According to SevenNet-l3i5 (machine-learned potential), zinc metasilicate (R32) (under biaxial strain of +2% in the (0001) plane) has an energy relative to the unstrained cell of 10.08 meV/atom and a mean in-plane stress, positive in tension of 8.554 GPa. According to MEAM (force field), the Mn-Co-Ni compound MnCoNi₂ (Pmmm) (ε_biax = -2.4% in the (001) plane, all other strains zero) (remark: not the ground state) has an energy relative to the unstrained cell of 18.81 meV/atom and a mean in-plane stress, positive in tension of -11.79 GPa.